* rhombohedral In₄Ga₃N₆Sb [#160]: DFT-r2SCAN DOS within ~0.4 eV of EF 0.087 states/eV per atom
* monoclinic Li₇Mg₅Ni₄Ag₂ [#8], -0.5% biaxial strain in the (001) plane: DFT-HSE06 DOS within ~0.4 eV of EF 0.315 states/eV per atom
* cubic ScCu₂Zn [#225]: DFT-PBEsol DOS within ~0.4 eV of EF 0.548 states/eV per atom
* InBN2 [P3m1]: r²SCAN+rVV10 DOS within ~0.4 eV of EF 0.478 states/eV per atom